{"formula": "rhombohedral InCa2N", "sg": "R-3m, no. 166", "xc": "DFT-r2SCAN", "shortest Ca–N distance [Å]": 2.39, "In–In nearest-neighbor distance [Å]": 3.52}
{"formula": "C22H12S4", "sg": "P-1", "xc": "r2SCAN+rVV10", "shortest C–H distance [Å]": 1.08, "C–C nearest-neighbor distance [Å]": 1.35, "shortest C–S distance [Å]": 1.74}
{"formula": "monoclinic NbCeKO5", "sg": "C2/c, no. 15", "xc": "DFT-r2SCAN", "shortest Nb–O distance [Å]": 1.85, "shortest Ce–O distance [Å]": 2.11, "shortest K–O distance [Å]": 2.67}
{"formula": "monoclinic Fe12Zr2As7", "sg": "Pm, no. 6", "xc": "DFT-r2SCAN", "shortest Fe–As distance [Å]": 2.32, "shortest Zr–As distance [Å]": 2.74}